Calculated properties

crystal & symmetry & system & functional & remark & result \\
\hline
RhPtAl$_{2}$ & P4/mmm & - & vdW-DF2 & - & stiffness matrix element C13 134.3 GPa; stiffness matrix element C33 201.2 GPa; stiffness matrix element C44 63.82 GPa; Poisson's ratio (Hill) 0.337; v$_{L}$ (polycrystal) 4.930 km s⁻¹; polycrystalline transverse sound velocity 2.444 km s⁻¹ \\
NaMgYI$_{6}$ & P312 & in the NaMgBiI$_{6}$ lattice & PBEsol & - & stiffness matrix element C13 7.58 GPa; stiffness matrix element C33 17.43 GPa; stiffness matrix element C44 5.20 GPa; Poisson's ratio (Hill) 0.297; v$_{L}$ (polycrystal) 2.272 km s⁻¹; polycrystalline transverse sound velocity 1.221 km s⁻¹ \\
Mg$_{2}$GaVO$_{6}$ & R3 & - & PBEsol & - & stiffness matrix element C13 85.14 GPa; stiffness matrix element C33 257.7 GPa; stiffness matrix element C44 63.83 GPa; Poisson's ratio (Hill) 0.304; v$_{L}$ (polycrystal) 7.650 km s⁻¹; polycrystalline transverse sound velocity 4.056 km s⁻¹ \\
SrAl$_{2}$S$_{4}$ & I422 & - & LDA & - & stiffness matrix element C13 24.03 GPa; stiffness matrix element C33 137.6 GPa; stiffness matrix element C44 29.27 GPa; Poisson's ratio (Hill) 0.244; v$_{L}$ (polycrystal) 5.432 km s⁻¹; polycrystalline transverse sound velocity 3.163 km s⁻¹ \\
Zn$_{3}$InAlSe$_{6}$ & R3 & - & PBEsol & - & stiffness matrix element C13 22.22 GPa; stiffness matrix element C33 95.35 GPa; stiffness matrix element C44 20.02 GPa; median of the energy distribution of optical transitions 4.960 eV; Poisson's ratio (Hill) 0.277; v$_{L}$ (polycrystal) 3.803 km s⁻¹ \\
LiAgAlInS$_{4}$ & I-4 & - & r2SCAN & - & stiffness matrix element C13 45.61 GPa; stiffness matrix element C33 67.60 GPa; stiffness matrix element C44 28.24 GPa; Poisson's ratio (Hill) 0.332; v$_{L}$ (polycrystal) 4.664 km s⁻¹; polycrystalline transverse sound velocity 2.340 km s⁻¹ \\
InAlS$_{3}$ & R3c & - & PBEsol & - & stiffness matrix element C13 51.88 GPa; stiffness matrix element C33 137.4 GPa; stiffness matrix element C44 34.04 GPa; Poisson's ratio (Hill) 0.306; v$_{L}$ (polycrystal) 5.847 km s⁻¹; polycrystalline transverse sound velocity 3.091 km s⁻¹ \\
Co$_{4}$Ni$_{5}$In & P4/mmm & - & r2SCAN & - & stiffness matrix element C13 163.7 GPa; stiffness matrix element C33 218.4 GPa; stiffness matrix element C44 113.3 GPa; maximum local spin moment 2.068 Bohr magnetons; Poisson's ratio (Hill) 0.323; v$_{L}$ (polycrystal) 5.579 km s⁻¹ \\
Zr$_{2}$MnFeIr$_{2}$Al$_{2}$ & P-4m2 & - & rVV10 & - & stiffness matrix element C13 136.6 GPa; stiffness matrix element C33 279.9 GPa; stiffness matrix element C44 91.56 GPa; maximum local spin moment 1.028 Bohr magnetons; MCA energy (positive for easy-axis anisotropy) -0.041 meV per atom; magneto-crystalline anisotropy energy (MAE) per volume (positive values favour an easy axis) -0.425 MJ/m³ \\
MnRu5Ga4 & P4/mmm & on the lattice of MnCo5Ga4 & PBEsol & - & stiffness matrix element C13 367.4 GPa; stiffness matrix element C33 614.3 GPa; stiffness matrix element C44 230.8 GPa; maximum local spin moment 2.204 Bohr magnetons; Poisson's ratio (Hill) 0.327; v$_{L}$ (polycrystal) 7.458 km s⁻¹ \\
Mg$_{2}$SnSiN$_{4}$ & I-4 & - & PBEsol & - & stiffness matrix element C13 131.2 GPa; stiffness matrix element C33 185.5 GPa; stiffness matrix element C44 124.2 GPa; Poisson's ratio (Hill) 0.284; v$_{L}$ (polycrystal) 7.712 km s⁻¹; polycrystalline transverse sound velocity 4.233 km s⁻¹ \\
Hf$_{3}$PtS$_{7}$Se & P3m1 & - & r2SCAN+D3(BJ) & - & stiffness matrix element C13 11.81 GPa; stiffness matrix element C33 37.31 GPa; stiffness matrix element C44 12.35 GPa; Poisson's ratio (Hill) 0.219 \\
AgInSe$_{2}$ & P4$_{2}$/m & - & AM05 & - & stiffness matrix element C13 2.46 GPa; stiffness matrix element C33 37.68 GPa; stiffness matrix element C44 1.55 GPa; Poisson's ratio (Hill) 0.265 \\
Ti$_{2}$CrIr$_{2}$NiGa$_{2}$ & P-4m2 & - & r2SCAN & doubtful & stiffness matrix element C13 184.0 GPa; stiffness matrix element C33 226.9 GPa; stiffness matrix element C44 125.9 GPa; maximum local spin moment 2.423 Bohr magnetons; orbital magnetic moment μ$_{L}$ of the most magnetic species 0.038 Bohr magnetons; Poisson's ratio (Hill) 0.361 \\
CaPbTe$_{2}$ & P4/mmm & - & r2SCAN & - & stiffness matrix element C13 11.14 GPa; stiffness matrix element C33 96.47 GPa; stiffness matrix element C44 15.34 GPa; Poisson's ratio (Hill) 0.249; v$_{L}$ (polycrystal) 3.471 km s⁻¹; polycrystalline transverse sound velocity 2.006 km s⁻¹ \\
NaZn$_{2}$AlSe$_{4}$ & I-42m & - & SG4 & - & stiffness matrix element C13 44.28 GPa; stiffness matrix element C33 55.71 GPa; stiffness matrix element C44 20.38 GPa; Poisson's ratio (Hill) 0.364; v$_{L}$ (polycrystal) 4.073 km s⁻¹; polycrystalline transverse sound velocity 1.881 km s⁻¹ \\
NbRh & P4/mmm & - & PBEsol & - & stiffness matrix element C13 182.9 GPa; stiffness matrix element C33 402.5 GPa; stiffness matrix element C44 119.3 GPa; Poisson's ratio (Hill) 0.334; v$_{L}$ (polycrystal) 5.860 km s⁻¹; polycrystalline transverse sound velocity 2.924 km s⁻¹ \\
YGa$_{2}$AlN$_{4}$ & I-4 & - & r2SCAN & - & stiffness matrix element C13 147.3 GPa; stiffness matrix element C33 197.6 GPa; stiffness matrix element C44 94.28 GPa; Poisson's ratio (Hill) 0.332; v$_{L}$ (polycrystal) 7.054 km s⁻¹; polycrystalline transverse sound velocity 3.535 km s⁻¹ \\
Mg$_{2}$CuAlS$_{4}$ & I-42m & - & PBEsol & - & stiffness matrix element C13 61.63 GPa; stiffness matrix element C33 95.81 GPa; stiffness matrix element C44 30.35 GPa; Poisson's ratio (Hill) 0.351; v$_{L}$ (polycrystal) 6.123 km s⁻¹; polycrystalline transverse sound velocity 2.934 km s⁻¹ \\
PuFe$_{3}$B$_{2}$ & P6/mmm & - & PBEsol & doubtful & stiffness matrix element C13 162.9 GPa; stiffness matrix element C33 368.1 GPa; stiffness matrix element C44 147.0 GPa; maximum local spin moment 4.132 Bohr magnetons; Poisson's ratio (Hill) 0.267; v$_{L}$ (polycrystal) 5.874 km s⁻¹ \\
NaRhS$_{2}$ & R3m & - & r2SCAN & - & stiffness matrix element C13 41.23 GPa; stiffness matrix element C33 102.6 GPa; stiffness matrix element C44 17.47 GPa; Poisson's ratio (Hill) 0.315; v$_{L}$ (polycrystal) 5.154 km s⁻¹; polycrystalline transverse sound velocity 2.680 km s⁻¹ \\
PbBiPO$_{6}$ & P312 & - & LDA & - & stiffness matrix element C13 68.62 GPa; stiffness matrix element C33 113.6 GPa; stiffness matrix element C44 44.93 GPa; Poisson's ratio (Hill) 0.336; v$_{L}$ (polycrystal) 4.780 km s⁻¹; polycrystalline transverse sound velocity 2.377 km s⁻¹ \\
K$_{2}$TeO$_{4}$ & I4/mmm & - & r2SCAN & - & stiffness matrix element C13 30.11 GPa; stiffness matrix element C33 115.5 GPa; stiffness matrix element C44 19.07 GPa; Poisson's ratio (Hill) 0.265; v$_{L}$ (polycrystal) 5.625 km s⁻¹; polycrystalline transverse sound velocity 3.181 km s⁻¹ \\
CaB$_{2}$S$_{4}$ & I4/m & - & PBEsol & - & stiffness matrix element C13 2.10 GPa; stiffness matrix element C33 136.7 GPa; stiffness matrix element C44 3.96 GPa; Poisson's ratio (Hill) 0.306 \\